When V_O defect in the interface region of a-SiO2 on a-InGaZnO4, interface model 2 (at a depth of 3.2 Å in amorphous InGaZnO4 from interface 1) is calculated with HSE06 (remark: one site in one model; shallow levels aren't counted; the defect moves or rebonds away from this site; a lower state of another sort isn't counted; a lower structure may be missing), the stable charge across the gap of amorphous InGaZnO4 is 2 e.